First-principles data

- bare W(110) slab, surface W atom (bonded to 10 W, and to Si of the adsorbate; level with the adsorbate-free surface's top heavy atom) beside the adsorbed product of the step SiMe3(NMe2) → SiMe3* + NMe2*, at a coverage of 0.88/nm²: r²SCAN on r²SCAN+rVV10 geometries (remark: the product may have lower forms) atoms-in-molecules (AIM) charge on W in the ground state 0.02 e, atoms-in-molecules (AIM) charge on W with the core vacancy present and its charge counted -0.61 e